Calculated properties

crystal & space group & case & theory & remark & surface energy [J/m²] \\
\hline
Al2AsP & P3m1 & (11-20) surface, 3.9 Å film & SevenNet-0+D3(BJ) (machine-learned potential) & - & 0.8 \\
Ga2Al3AsSb4 & Imm2 & (100) surface, 8.7 Å film & PET-OMAD-S (machine-learned potential) & - & 0.6 \\
PtNiGeSi & Pmn21 & (100) surface, 5.3 Å film & PBE & doubtful: it includes the strain energy of another functional's geometry & 1.4 \\
intermetallic RuIr (10-10) & #164 & 4.7 Å film & PBE & doubtful: it includes the strain energy of another functional's geometry & 2.9 \\
Ti2HfN2O (110) & #107 & 6.5 Å film & PBE & doubtful: it includes the strain energy of another functional's geometry & 1.2 \\
zirconium titanate (100) & #4 & 4.8 Å film & MACE-MPA-0 (machine-learned potential) & - & 0.9 \\
lithium metatitanate (010) & #71 & 7.9 Å film & MACE-MPA-0 (machine-learned potential) & - & 0.5 \\
tungsten molybdenum silicide (WMo2Si6) & #21 & (001) slab, 6.6 Å film & rSCAN & doubtful: it includes the strain energy of another functional's geometry & 2.0 \\
In2BrI (010) & #38 & 11.6 Å film & PET-OMat-S (machine-learned potential) & - & 0.1 \\
intermetallic PdAuSn2 (11-20) & #164 & 4.2 Å film & PBE & doubtful: it includes the strain energy of another functional's geometry & 0.7 \\
titanium niobium nitride (Ti2NbN3) & #139 & (001) slab, 6.4 Å film & rVV10 & doubtful: it includes the strain energy of another functional's geometry & 1.6 \\
HgPb3SeTe3 (010) & #38 & 6.1 Å film & PBEsol & - & 0.4 \\